Computed values

Compound & Symmetry & System & Method & Remark & Lattice thermal conductivity at 300 K (free paths limited by boundaries to 20 nm) [W/(m K)] & Lattice thermal conductivity at 300 K (free paths limited by boundaries to 100 nm) [W/(m K)] & Lattice thermal conductivity at 300 K (free paths limited by boundaries to 1000 nm) [W/(m K)] \\
\hline
4H-SiC & P63mc & interstitial Al, 4H polytype, charge +1, no free-carrier scattering, 1e20 defects/cm³, averaged over directions & r2SCAN + T-matrix and Boltzmann transport & this method missed its lab check on dopants that give free carriers; the defect's scattering is probably a little low & 22.4 & 46.1 & 91.6 \\